First-principles data

r2SCAN+rVV10 gives the reaction Y-O + H2 → Y-H + H-O of one molecule with one Y-O bond in vitreous Y2O3 (at one 2.32 Å bond picked for a low transition state, with the attacked Y bonded to 6 O, and the leaving O to 3 Y at angles of 96° and 131° to the bond, with the molecule beside it, before it reacts) (remark: a learned potential made the glass; other bonds change too) a Bader charge of the attacked Y of 2.18 e, a Bader charge of the leaving O of -1.42 e, a Bader charge of the molecule's attacking H of -0.10 e and a Bader charge of the transferred H of 0.05 e.